Formula & Symmetry & Functional & Enthalpy of formation [eV atom⁻¹] \\
\hline
cubic TaRuFeIn & F-43m & RPA@r2SCAN & -0.2 \\